Relaxed structures from a DFT study of Ru(Me-amd)2(CO)2 adsorbed on Al/Ru-terminated RuAl(110)

They can include metastable forms and reference structures, such as a clean host or a free molecule. Learned potentials proposed many of the starting structures, and made any amorphous part.

A slab (Al56C10H18N4O2Ru57), relaxed in rev-vdW-DF2 with the first 56 atoms held:
147
Lattice="14.6617 0 0 -4.8872 12.0953 0 0 0 25" pbc="T T F"
Al 3.665 0 6
Al 10.996 0 6
Ru 1.222 0.864 6
Ru 8.553 0.864 6
Al 6.109 1.728 6
Al 13.44 1.728 6
Ru 3.665 2.592 6
Ru 10.996 2.592 6
Al 1.222 3.456 6
Al 8.553 3.456 6
Ru -1.222 4.32 6
Ru 6.109 4.32 6
Al 3.665 5.184 6
Al 10.996 5.184 6
Ru 1.222 6.048 6
Ru 8.553 6.048 6
Al -1.222 6.912 6
Al 6.109 6.912 6
Ru 3.665 7.776 6
Ru 10.996 7.776 6
Al 1.222 8.639 6
Al 8.553 8.639 6
Ru -1.222 9.503 6
Ru 6.109 9.503 6
Al -3.665 10.367 6
Al 3.665 10.367 6
Ru 1.222 11.231 6
Ru 8.553 11.231 6
Al 0 0 8.116
Al 7.331 0 8.116
Ru 4.887 0.864 8.116
Ru 12.218 0.864 8.116
Al 2.444 1.728 8.116
Al 9.774 1.728 8.116
Ru 0 2.592 8.116
Ru 7.331 2.592 8.116
Al 4.887 3.456 8.116
Al 12.218 3.456 8.116
Ru 2.444 4.32 8.116
Ru 9.774 4.32 8.116
Al 0 5.184 8.116
Al 7.331 5.184 8.116
Ru -2.444 6.048 8.116
Ru 4.887 6.048 8.116
Al 2.444 6.912 8.116
Al 9.774 6.912 8.116
Ru 0 7.776 8.116
Ru 7.331 7.776 8.116
Al -2.444 8.639 8.116
Al 4.887 8.639 8.116
Ru 2.444 9.503 8.116
Ru 9.774 9.503 8.116
Al 0 10.367 8.116
Al 7.331 10.367 8.116
Ru -2.444 11.231 8.116
Ru 4.887 11.231 8.116
Ru 1.238 0.887 10.183
Ru 8.561 0.851 10.209
Al 6.116 1.727 10.192
Al 13.435 1.733 10.212
Ru 3.667 2.588 10.206
Ru 11.015 2.589 10.233
Al 1.226 3.466 10.205
Al 8.558 3.462 10.201
Ru -1.221 4.32 10.214
Ru 6.104 4.321 10.214
Al 3.654 5.176 10.216
Al 10.99 5.186 10.198
Ru 1.204 6.046 10.198
Ru 8.543 6.066 10.231
Al -1.238 6.906 10.207
Al 6.107 6.915 10.216
Ru 3.67 7.779 10.244
Ru 10.995 7.788 10.208
Al 1.224 8.639 10.198
Al 8.541 8.637 10.219
Ru -1.224 9.492 10.195
Al -3.649 10.386 10.181
Ru 1.221 11.221 10.21
Ru 8.553 11.233 10.222
Al -1.221 12.093 10.204
Al 11.008 0.01 10.271
Ru 6.075 9.509 10.263
Al 3.638 10.354 10.26
Al 0.035 0.053 12.231
Ru 4.912 0.863 12.287
Al 2.464 1.709 12.343
Al 9.746 1.767 12.28
Ru 0.026 2.596 12.29
Ru 7.307 2.608 12.289
Al 4.855 3.437 12.344
Ru 2.41 4.298 12.314
Ru 9.797 4.327 12.305
Al -0.016 5.184 12.349
Al 7.371 5.193 12.324
Ru 4.935 5.986 12.299
Ru 12.194 6.02 12.306
Al 2.444 6.866 12.278
Al 9.779 6.916 12.328
Ru 0.012 7.752 12.281
Al -2.386 8.601 12.339
Ru 9.886 9.508 12.257
Al -0.057 10.375 12.284
Al 7.413 10.385 12.271
Ru -2.457 11.227 12.296
Al 2.46 12.093 12.296
Al 12.244 3.421 12.35
Ru 2.33 9.505 12.426
Ru 4.912 11.252 12.396
Ru 12.159 0.836 12.514
Ru 7.366 7.841 12.46
Al 4.766 8.611 12.479
H 5.58 6.439 14.2
N 7.567 11.434 14.202
C 7.735 8.21 14.375
N 5.293 11.658 14.413
C 11.433 0.306 14.453
N 4.548 8.272 14.496
N 2.484 9.359 14.541
Ru 6.175 9.726 14.46
H 9.445 10.62 14.684
H 1.001 10.82 14.876
H 14.206 0.277 15.008
C 4.912 6.918 14.97
C 8.772 11.418 15.049
H 8.836 1.073 15.079
H 4.017 6.303 15.143
O 8.485 7.836 15.225
C 3.455 8.788 15.202
H 0.505 9.152 15.223
H 3.361 11.496 15.189
C 9.129 0.034 15.319
C 1.338 9.869 15.31
H 12.611 1.81 15.442
H 10.867 2.08 15.544
C 11.645 1.306 15.564
H 5.545 6.916 15.875
H 8.504 11.186 16.092
C 6.454 9.61 16.318
H 1.562 10.031 16.372
H 4.573 12.085 16.372
H 11.626 0.812 16.554
C 3.416 8.602 16.701
H 2.534 8.015 17.003
H 4.311 8.091 17.064
H 3.361 9.573 17.216
O 6.641 9.535 17.463

A slab (Al56C10H18N4O2Ru57), relaxed in rev-vdW-DF2 with the first 56 atoms held:
147
Lattice="14.6617 0 0 -4.8872 12.0953 0 0 0 25" pbc="T T F"
Al 3.665 0 6
Al 10.996 0 6
Ru 1.222 0.864 6
Ru 8.553 0.864 6
Al 6.109 1.728 6
Al 13.44 1.728 6
Ru 3.665 2.592 6
Ru 10.996 2.592 6
Al 1.222 3.456 6
Al 8.553 3.456 6
Ru -1.222 4.32 6
Ru 6.109 4.32 6
Al 3.665 5.184 6
Al 10.996 5.184 6
Ru 1.222 6.048 6
Ru 8.553 6.048 6
Al -1.222 6.912 6
Al 6.109 6.912 6
Ru 3.665 7.776 6
Ru 10.996 7.776 6
Al 1.222 8.639 6
Al 8.553 8.639 6
Ru -1.222 9.503 6
Ru 6.109 9.503 6
Al -3.665 10.367 6
Al 3.665 10.367 6
Ru 1.222 11.231 6
Ru 8.553 11.231 6
Al 0 0 8.116
Al 7.331 0 8.116
Ru 4.887 0.864 8.116
Ru 12.218 0.864 8.116
Al 2.444 1.728 8.116
Al 9.774 1.728 8.116
Ru 0 2.592 8.116
Ru 7.331 2.592 8.116
Al 4.887 3.456 8.116
Al 12.218 3.456 8.116
Ru 2.444 4.32 8.116
Ru 9.774 4.32 8.116
Al 0 5.184 8.116
Al 7.331 5.184 8.116
Ru -2.444 6.048 8.116
Ru 4.887 6.048 8.116
Al 2.444 6.912 8.116
Al 9.774 6.912 8.116
Ru 0 7.776 8.116
Ru 7.331 7.776 8.116
Al -2.444 8.639 8.116
Al 4.887 8.639 8.116
Ru 2.444 9.503 8.116
Ru 9.774 9.503 8.116
Al 0 10.367 8.116
Al 7.331 10.367 8.116
Ru -2.444 11.231 8.116
Ru 4.887 11.231 8.116
Al 3.665 0.001 10.206
Ru 1.22 0.875 10.208
Ru 8.535 0.864 10.203
Al 6.101 1.723 10.213
Ru 3.665 2.599 10.201
Ru 11.028 2.596 10.239
Al 1.214 3.453 10.203
Al 8.556 3.457 10.244
Ru -1.23 4.312 10.247
Ru 6.114 4.302 10.207
Al 3.683 5.187 10.2
Al 11.003 5.187 10.2
Ru 1.237 6.046 10.203
Ru 8.565 6.033 10.216
Al -1.217 6.912 10.225
Al 6.112 6.907 10.196
Ru 3.661 7.777 10.211
Ru 11 7.779 10.211
Al 1.214 8.63 10.207
Al 8.548 8.633 10.201
Ru -1.225 9.504 10.207
Ru 6.094 9.498 10.223
Al -3.67 10.371 10.192
Al 3.68 10.368 10.221
Ru 1.212 11.217 10.197
Ru 8.547 11.245 10.207
Al 13.458 1.738 10.278
Al 6.097 12.075 10.265
Al 9.755 1.664 12.174
Al -0.006 0.018 12.3
Ru 4.893 0.862 12.295
Al 2.486 1.715 12.29
Al 4.863 3.471 12.337
Ru 2.446 4.343 12.274
Al -0.01 5.227 12.292
Al 7.316 5.217 12.287
Ru 4.896 6.068 12.299
Ru 12.14 6.072 12.306
Al 2.45 6.921 12.345
Al 9.724 6.915 12.314
Ru 0.024 7.794 12.318
Ru 7.306 7.768 12.306
Al -2.418 8.637 12.344
Al 4.855 8.664 12.336
Ru 2.416 9.514 12.289
Ru 9.797 9.498 12.286
Al 7.355 10.314 12.264
Al -0.02 10.384 12.342
Ru -2.47 11.222 12.292
Al 2.425 12.089 12.274
Ru 12.19 0.807 12.409
Ru 0.099 2.607 12.44
Ru 7.294 2.615 12.385
Ru 9.729 4.258 12.433
Al 12.306 3.432 12.491
Ru 4.942 11.235 12.545
C 8.998 3.213 13.943
H 11.358 5.527 14.183
N 9.601 0.349 14.361
N 11.89 0.363 14.439
Ru 10.796 2.197 14.466
O 7.895 3.046 14.5
N 12.409 3.715 14.498
C 5.829 11.595 14.491
N -0.099 2.806 14.55
H 7.661 0.854 15
H 1.405 1.394 15.001
C 12.008 5.062 14.976
H 1.91 3.091 15.073
H 8.487 11.072 15.075
H 13.81 0.691 15.195
C -1.131 3.263 15.21
H -1.772 5.691 15.174
H 3.18 11.22 15.186
C 8.458 0.149 15.266
C 1.089 2.399 15.318
H 6.654 9.788 15.345
C 8.103 12.077 15.329
H 4.89 9.872 15.377
C 5.804 10.466 15.494
H 11.356 5.048 15.865
H 8.764 0.352 16.307
C 10.33 2.527 16.254
H 0.934 2.397 16.404
H 7.781 12.081 16.385
H 5.84 10.856 16.529
C -1.154 3.391 16.716
H 12.541 3.764 17.063
H -0.372 4.077 17.075
H 13.676 2.415 17.195
O 10.021 2.753 17.354

A slab (Al56C10H18N4O2Ru57), relaxed in rev-vdW-DF2 with the first 56 atoms held:
147
Lattice="14.6617 0 0 -4.8872 12.0953 0 0 0 25" pbc="T T F"
Al 3.665 0 6
Al 10.996 0 6
Ru 1.222 0.864 6
Ru 8.553 0.864 6
Al 6.109 1.728 6
Al 13.44 1.728 6
Ru 3.665 2.592 6
Ru 10.996 2.592 6
Al 1.222 3.456 6
Al 8.553 3.456 6
Ru -1.222 4.32 6
Ru 6.109 4.32 6
Al 3.665 5.184 6
Al 10.996 5.184 6
Ru 1.222 6.048 6
Ru 8.553 6.048 6
Al -1.222 6.912 6
Al 6.109 6.912 6
Ru 3.665 7.776 6
Ru 10.996 7.776 6
Al 1.222 8.639 6
Al 8.553 8.639 6
Ru -1.222 9.503 6
Ru 6.109 9.503 6
Al -3.665 10.367 6
Al 3.665 10.367 6
Ru 1.222 11.231 6
Ru 8.553 11.231 6
Al 0 0 8.116
Al 7.331 0 8.116
Ru 4.887 0.864 8.116
Ru 12.218 0.864 8.116
Al 2.444 1.728 8.116
Al 9.774 1.728 8.116
Ru 0 2.592 8.116
Ru 7.331 2.592 8.116
Al 4.887 3.456 8.116
Al 12.218 3.456 8.116
Ru 2.444 4.32 8.116
Ru 9.774 4.32 8.116
Al 0 5.184 8.116
Al 7.331 5.184 8.116
Ru -2.444 6.048 8.116
Ru 4.887 6.048 8.116
Al 2.444 6.912 8.116
Al 9.774 6.912 8.116
Ru 0 7.776 8.116
Ru 7.331 7.776 8.116
Al -2.444 8.639 8.116
Al 4.887 8.639 8.116
Ru 2.444 9.503 8.116
Ru 9.774 9.503 8.116
Al 0 10.367 8.116
Al 7.331 10.367 8.116
Ru -2.444 11.231 8.116
Ru 4.887 11.231 8.116
Ru 1.223 0.852 10.22
Ru 8.546 0.875 10.211
Al 6.087 1.727 10.232
Al 13.451 1.74 10.225
Ru 3.663 2.585 10.228
Ru 11.001 2.583 10.21
Al 8.566 3.462 10.207
Ru -1.223 4.311 10.22
Ru 6.122 4.326 10.216
Al 3.667 5.171 10.21
Al 10.999 5.176 10.201
Ru 1.236 6.047 10.211
Ru 8.559 6.049 10.207
Al -1.224 6.912 10.2
Al 6.123 6.919 10.197
Ru 3.678 7.771 10.208
Ru 10.984 7.772 10.204
Al 1.228 8.645 10.192
Al 8.541 8.637 10.205
Ru -1.228 9.512 10.204
Ru 6.102 9.506 10.21
Al -3.66 10.367 10.217
Al 3.658 10.372 10.207
Ru 8.54 11.223 10.202
Ru 1.214 11.251 10.208
Al 6.098 12.093 10.21
Al 3.669 0.001 10.277
Al 1.219 3.456 10.275
Al 7.308 0.004 12.308
Ru 12.221 0.838 12.295
Al 2.395 1.692 12.263
Al 9.787 1.727 12.343
Ru 7.354 2.603 12.284
Al 12.231 3.424 12.324
Al 4.887 3.46 12.305
Ru 9.803 4.332 12.313
Al -0.026 5.241 12.254
Al 7.364 5.182 12.338
Ru 12.193 6.041 12.299
Ru 4.926 6.071 12.276
Al 2.464 6.898 12.307
Al 9.759 6.919 12.343
Ru 0.012 7.807 12.287
Ru 7.324 7.771 12.315
Al -2.448 8.609 12.291
Al 4.885 8.65 12.345
Ru 2.441 9.489 12.3
Ru 9.752 9.5 12.279
Al 0.032 10.382 12.283
Al 7.313 10.361 12.345
Ru 4.867 11.232 12.312
Al 9.777 12.084 12.272
Ru 2.452 4.307 12.436
Ru -2.403 11.201 12.435
Ru 4.825 0.871 12.483
Ru 0.036 2.685 12.522
N 1.045 2.069 14.365
N 1.853 4.229 14.423
C 0.627 3.418 14.458
N -2.039 11.212 14.532
N 4.577 0.73 14.608
H 6.408 1.756 14.721
Ru 3.227 2.699 14.719
H -3.674 9.901 14.676
H 0.648 0.083 14.898
H 1.136 6.145 15.012
C 4.687 3.775 15.131
C 0.378 1.089 15.234
H 13.945 1.178 15.175
H 2.885 5.875 15.201
C -1.083 11.832 15.2
C 5.848 1.028 15.321
H 13.332 3.199 15.343
H -0.74 4.86 15.3
C 1.9 5.404 15.306
C -2.815 10.208 15.286
H 6.466 0.118 15.409
C -0.433 3.817 15.46
H -2.204 9.311 15.488
O 5.496 4.49 15.562
H -3.193 10.597 16.244
H 0.702 1.211 16.283
H 5.689 1.464 16.321
H 1.744 5.121 16.361
H -0.063 3.712 16.497
C 2.967 2.464 16.572
H -0.378 10.411 16.648
C -0.801 11.43 16.628
H 4.785 -0.001 17.136
H -1.725 11.402 17.221
O 2.831 2.428 17.726

A slab (Al56C10H18N4O2Ru57), relaxed in rev-vdW-DF2 with the first 56 atoms held:
147
Lattice="14.6617 0 0 -4.8872 12.0953 0 0 0 25" pbc="T T F"
Al 3.665 0 6
Al 10.996 0 6
Ru 1.222 0.864 6
Ru 8.553 0.864 6
Al 6.109 1.728 6
Al 13.44 1.728 6
Ru 3.665 2.592 6
Ru 10.996 2.592 6
Al 1.222 3.456 6
Al 8.553 3.456 6
Ru -1.222 4.32 6
Ru 6.109 4.32 6
Al 3.665 5.184 6
Al 10.996 5.184 6
Ru 1.222 6.048 6
Ru 8.553 6.048 6
Al -1.222 6.912 6
Al 6.109 6.912 6
Ru 3.665 7.776 6
Ru 10.996 7.776 6
Al 1.222 8.639 6
Al 8.553 8.639 6
Ru -1.222 9.503 6
Ru 6.109 9.503 6
Al -3.665 10.367 6
Al 3.665 10.367 6
Ru 1.222 11.231 6
Ru 8.553 11.231 6
Al 0 0 8.116
Al 7.331 0 8.116
Ru 4.887 0.864 8.116
Ru 12.218 0.864 8.116
Al 2.444 1.728 8.116
Al 9.774 1.728 8.116
Ru 0 2.592 8.116
Ru 7.331 2.592 8.116
Al 4.887 3.456 8.116
Al 12.218 3.456 8.116
Ru 2.444 4.32 8.116
Ru 9.774 4.32 8.116
Al 0 5.184 8.116
Al 7.331 5.184 8.116
Ru -2.444 6.048 8.116
Ru 4.887 6.048 8.116
Al 2.444 6.912 8.116
Al 9.774 6.912 8.116
Ru 0 7.776 8.116
Ru 7.331 7.776 8.116
Al -2.444 8.639 8.116
Al 4.887 8.639 8.116
Ru 2.444 9.503 8.116
Ru 9.774 9.503 8.116
Al 0 10.367 8.116
Al 7.331 10.367 8.116
Ru -2.444 11.231 8.116
Ru 4.887 11.231 8.116
Ru 1.188 0.833 10.189
Ru 8.547 0.873 10.208
Al 6.101 1.714 10.238
Al 13.438 1.731 10.24
Ru 3.685 2.609 10.177
Ru 10.996 2.582 10.204
Al 1.214 3.457 10.219
Al 8.569 3.47 10.204
Ru -1.223 4.319 10.227
Ru 6.12 4.327 10.189
Al 10.992 5.179 10.214
Ru 1.247 6.023 10.228
Ru 8.557 6.067 10.203
Al -1.2 6.917 10.181
Al 6.092 6.899 10.233
Ru 3.672 7.769 10.229
Ru 11.01 7.773 10.223
Al 1.215 8.629 10.196
Al 8.565 8.649 10.195
Ru -1.24 9.518 10.215
Ru 6.11 9.491 10.213
Al -3.673 10.361 10.231
Al 3.665 10.371 10.197
Ru 1.213 11.242 10.233
Ru 8.539 11.232 10.207
Al 6.095 12.087 10.217
Al 3.668 0.008 10.263
Al 3.673 5.189 10.289
Al 2.376 1.771 12.04
Al 4.929 3.45 12.235
Al 7.317 0.021 12.323
Ru 12.181 0.85 12.301
Al 9.78 1.717 12.346
Ru 7.377 2.626 12.28
Al 12.19 3.508 12.299
Ru 9.775 4.323 12.315
Al 0.036 5.146 12.302
Al 7.336 5.208 12.29
Ru -2.397 6.126 12.279
Al 2.435 6.893 12.333
Al 9.8 6.898 12.35
Ru -0.029 7.77 12.298
Ru 7.371 7.796 12.284
Al 4.91 8.606 12.347
Ru 2.457 9.479 12.281
Ru 9.745 9.496 12.309
Al 0.012 10.363 12.264
Al 7.303 10.384 12.34
Ru 4.846 11.208 12.307
Al 9.753 12.051 12.334
Al -2.459 8.756 12.36
Ru -0.06 2.537 12.544
Ru 2.49 4.289 12.509
Ru 4.868 6.005 12.465
Ru -2.397 11.348 12.495
Ru 4.872 0.906 12.596
C -0.872 2.601 14.229
Ru 2.802 2.02 14.385
N -1.89 11.928 14.444
C -0.441 12.046 14.521
N 4.751 1.315 14.645
N 2.819 4.258 14.586
N 4.83 5.534 14.555
H 6.402 6.907 14.758
H 0.733 4.386 14.946
H 0.06 9.991 15
H 1.416 11.118 15.139
H 6.095 2.826 15.184
C 3.983 4.786 15.206
H 6.77 1.188 15.299
O 13.277 2.61 15.281
H 1.641 5.884 15.313
C 5.94 6.105 15.344
C 0.335 11.013 15.302
C 1.655 4.782 15.375
H -3.622 11.249 15.421
C 5.862 1.789 15.464
H 6.713 5.342 15.541
H -2.26 10.106 15.484
C -2.535 11.171 15.538
C 1.637 1.912 15.835
H 5.587 6.518 16.301
H 1.701 4.484 16.434
H 0.13 11.117 16.383
H 5.585 1.746 16.533
H -2.249 11.573 16.526
C 4.158 4.496 16.679
O 0.972 1.762 16.78
H 5.207 4.278 16.914
H 3.55 3.633 16.974
H 3.862 5.361 17.296
